When the reaction C5H7O2* + H2O → Hacac + OH* at a full inhibitor layer of acetylacetone (enol) (bound by Hacac + OH* → C5H7O2* + H2O; 2.8 per nm²) on wurtzite CoO(0001) with 5.7 bridging OH per nm² (a model of cobalt's native oxide) (1.40 nm² cell) is calculated with r2SCAN+rVV10, the length of the new O-Co bond in the product is 2.04 Å.